DFT results

We ran HSE06-D3(BJ)//r²SCAN+rVV10 with a ωB97M-V cluster correction on the etch step (*Si)GeBr3 → *SiBr + GeBr2(g) (GeBr2 leaving) on (111) surface of silicon with one H atop every top-layer Si atom (1.15 nm² surface cell) (remark: not checked against measurements) and found that its ΔE_r for forming the adsorbed products, before they desorb is 0.30 eV.
When splitting of CHCCCHO* into co-products CCCHO* and CH* on the (110) face of molybdenum is calculated with RPBE//rev-vdW-DF2 (remark: not checked against measurements), the reaction energy E_rxn, non-interacting separate adsorbates is -0.49 eV.
We ran r²SCAN+rVV10 on the reaction H* + H* → H2(g) (recombinative desorption) at the two atoms of one dimer (Si-H and Si-H) on H-terminated Si(001)-(2×1) with one C atom in the nearest equivalent surface site not bonded to the reaction site (2.36 nm² surface cell) (remark: not checked against measurements) and found that its energy of reaction to the separated products is 2.18 eV, its reaction energy, final state = products on the surface before desorption is 2.17 eV and its energy required to desorb the gaseous product is 0.01 eV.
We ran optB88-vdW//r²SCAN+rVV10 on the reaction NH2* + BuSH → SBu* + NH3 (BuSH = butanethiol) on a-Si3N4 slab terminated by NH2 (4.3 nm⁻²) and NH (4.3 nm⁻²) (1.16 nm² supercell) (remark: not checked against measurements; its edge-sharing tetrahedra may be unusually reactive; one patch of a glass that a learned potential made; the slab has a lower form) and found that its reaction energy from the separated reactants to the adsorbed products is -0.87 eV, its energy of the separated products relative to the separated reactants is -0.29 eV, its reaction energy including product desorption, relative to the separated reactants, with the surface annealed is -0.42 eV and its energy of desorption of the volatile product is 0.57 eV.
We ran RPBE//rev-vdW-DF2 on AlH(CH3)2I_ads → Al(CH3)2I_ads + H_ads on aluminum-terminated Al3Ta(110) (remark: this method puts whole depositions too far uphill) and found that its reaction energy E_rxn, non-interacting separate adsorbates is 0.27 eV.
We ran RPBE//rev-vdW-DF2 on the surface step IrHCl2* + H* → IrCl2* + H2* on the (111) face of iridium (remark: this method puts whole depositions too far uphill; a bond is so stretched that an adsorbate may be little more than its pieces) and found that its reaction energy E_rxn, non-interacting separate adsorbates is 0.91 eV.
When BHCl* → BCl* + H* on Ni(111) is calculated with rev-vdW-DF2 (remark: not checked against measurements), the reaction energy E_rxn, non-interacting separate adsorbates is -0.41 eV.
We ran r²SCAN+rVV10//rev-vdW-DF2 on the reaction RhCl(CO)* → Rh(CO)* + Cl* on Si-terminated MnP-type RhSi(011) (axes b < a < c) (remark: this method puts whole depositions too far uphill) and found that its reaction energy E_rxn, non-interacting separate adsorbates is -0.21 eV.
We ran optB88-vdW//rev-vdW-DF2 on the reaction cyclo[CCHCH(O)CHCH]* + O* → cyclo[CCCH(O)CHCH]* + OH* on Ru(10-11) (remark: not checked against measurements) and found that its reaction energy E_rxn, non-interacting separate adsorbates is 0.85 eV.
We ran RPBE//rev-vdW-DF2 on the reaction (Cp)* → CHCHCHCHCH* on Si-terminated hexagonal MoSi2(10-11) (remark: not checked against measurements) and found that its reaction energy E_rxn, non-interacting separate adsorbates is -0.29 eV.
We ran optB88-vdW//rev-vdW-DF2 on BHCl2* → BHCl* + Cl* on W(110) (remark: not checked against measurements) and found that its reaction energy E_rxn, non-interacting separate adsorbates is -0.85 eV.
We ran RPBE//r²SCAN+rVV10 on the reaction O-H* + O-AlMe2* → (O)2AlMe* + CH4 (later ligand exchange; following O-H* + AlMe3 → O-AlMe2* + CH4; the grafted Al is bonded to one O and one OH of the surface) on hydroxylated α-Al2O3(0001), with 15.3 bridging OH per nm² (1.37 nm² cell) (remark: not checked against measurements) and found that its energy of reaction to the separated products is -1.55 eV, its reaction energy, final state = products on the surface before desorption is -1.49 eV and its energy required to desorb the gaseous product is -0.06 eV.
When the reaction benzotriazole → C6H5N3* (with its ring open) on bare Cu(111) (0.88 nm² cell) is calculated with RPBE//r²SCAN+rVV10 (remark: not checked against measurements), the reaction energy from the separated reactants to the adsorbed products is 1.33 eV.
We ran optB88-vdW//rev-vdW-DF2 on RuCl* + H* → Ru* + HCl* on RuAl (100), Al-terminated surface (remark: this method puts whole depositions too far uphill) and found that its reaction energy E_rxn, non-interacting separate adsorbates is 1.98 eV.
When CH3CHCH2* → CH3CHCH* + H* on Rh(211) is calculated with rev-vdW-DF2 (remark: not checked against measurements), the reaction energy E_rxn, non-interacting separate adsorbates is -0.02 eV.
We ran rev-vdW-DF2 on the reaction Ti(NH3)F2* → TiF2* + NH3* on N/Ti-terminated TiN(100) (remark: this method puts whole depositions too far uphill) and found that its reaction energy E_rxn, non-interacting separate adsorbates is 0.16 eV.